crystal; case; method; remark; In 1s binding energy shift without final-state effects, relative to the In average in the defect-free film [eV]; change in the atom's initial-state In 1s binding energy on introducing the defect [eV]
a-InGaZnO₄ at a low density of 5.53 g/cm³; "In atom (bonded to 6 O; 3.14 Å from the defect) at interstitial H (charge +1; as a hydroxyl; nearest metals Zn at 2.4 Å, Ga at 2.6 Å, Ga at 2.6 Å, In at 3.1 Å and Zn at 3.2 Å)"; r2SCAN; "not checked against measurements; a learned potential made the glass; without the cell's charged background, about 0.2 eV higher per unit of positive charge; with the core hole its sign may differ"; 0.24; 0.04
amorphous In-Ga-Zn oxide (In:Ga:Zn = 4:2:3); "In atom (bonded to 6 O; 2.91 Å from the defect) at interstitial H (charge +1; as a hydroxyl; nearest metals Zn at 2.3 Å, Zn at 2.4 Å, Zn at 2.8 Å, In at 2.9 Å and Zn at 2.9 Å)"; r2SCAN; "not checked against measurements; a learned potential made the glass; without the cell's charged background, about 0.2 eV higher per unit of positive charge; with the core hole its sign may differ"; 0.06; 0.08
amorphous In-Ga-Zn-O (In:Ga:Zn = 10:1:1); "In atom (bonded to 6 O; 3.40 Å from the defect) at interstitial H (charge -1; as H on metal; nearest metals In at 1.8 Å, In at 2.1 Å, In at 2.9 Å, In at 2.9 Å and In at 3.2 Å)"; r2SCAN; "not checked against measurements; a learned potential made the glass; usually not the lowest form at this charge; without the cell's charged background, about 0.2 eV higher per unit of positive charge; with the core hole its sign may differ"; 0.43; 0.06